DFT results

According to r2SCAN, orthorhombic Fe19Ga3GeTe4 (space group Pmm2) has a net spin moment of 1.92 Bohr magnetons per atom. According to r2SCAN, tetragonal Nb2In4Ga (space group P4/mbm) has a net spin moment of 0.00 Bohr magnetons per atom. According to r2SCAN, triclinic HgGaO2 (space group P-1) has a net spin moment of 0.00 Bohr magnetons per atom. According to r2SCAN+rVV10, rhombohedral Sr6BeTh6F30 (space group R-3) has a net spin moment of 0.00 Bohr magnetons per atom. At the r2SCAN level, triclinic Sr16AcBi8Sc7O48 (space group P-1) shows a net spin moment of 0.00 Bohr magnetons per atom. According to HSE06, orthorhombic CsLa2CuSe4 (space group Cmcm) has a net spin moment of 0.00 Bohr magnetons per atom. At the r2SCAN level, Be4Se3S (space group Pmn21) shows a net spin moment of 0.00 Bohr magnetons per atom. According to r2SCAN, orthorhombic Rb2CuAs (space group Cmcm) has a net spin moment of 0.00 Bohr magnetons per atom. At the r2SCAN+rVV10 level, trigonal actinium(III) oxide (space group P-3m1) shows a net spin moment of 0.00 Bohr magnetons per atom. According to r2SCAN, trigonal Y4Hf4N7 (space group P-3m1) has a net spin moment of 0.00 Bohr magnetons per atom. At the r2SCAN+U level, monoclinic TiWO4 (space group P2/m) shows a net spin moment of 0.00 Bohr magnetons per atom. According to r2SCAN+rVV10, monoclinic CaLu2ZrS6 (space group C2/c) has a net spin moment of 0.00 Bohr magnetons per atom. According to r2SCAN+rVV10, orthorhombic Zn3BeTe4 (space group Cmcm) has a net spin moment of 0.00 Bohr magnetons per atom. At the r2SCAN level, trigonal Li2In (space group P-3m1) shows a net spin moment of 0.00 Bohr magnetons per atom. At the HSE06 level, tetragonal In14AlSb3As12 (space group I-4) shows a net spin moment of 0.00 Bohr magnetons per atom. At the r2SCAN level, orthorhombic ZrSn3O8 (space group Pmn21) shows a net spin moment of 0.00 Bohr magnetons per atom. At the r2SCAN level, monoclinic Sc2CoGe6 (space group C2/m) shows a net spin moment of 0.00 Bohr magnetons per atom. According to r2SCAN, TaNbIr (space group I4mm) has a net spin moment of 0.00 Bohr magnetons per atom. At the r2SCAN level, orthorhombic Tl2GeO3 (space group Cmce) shows a net spin moment of 0.00 Bohr magnetons per atom. According to r2SCAN, orthorhombic SmNi4Si (space group Cmmm) (remark: 4f moments left out) has a net spin moment of 0.00 Bohr magnetons per atom. At the r2SCAN+rVV10 level, orthorhombic Na3SbO (space group Cmc21) shows a net spin moment of 0.00 Bohr magnetons per atom. According to r2SCAN+rVV10, NaCr4Tc(CO)20(C2HNF2)3(CN)F2 (space group P1) has a net spin moment of 0.00 Bohr magnetons per atom. At the r2SCAN+rVV10 level, tetragonal BaTa36Re10P4 (space group P4/mmm) shows a net spin moment of 0.00 Bohr magnetons per atom. According to optB86b-vdW, BiSbTe3 (space group P2/m) has a net spin moment of 0.00 Bohr magnetons per atom.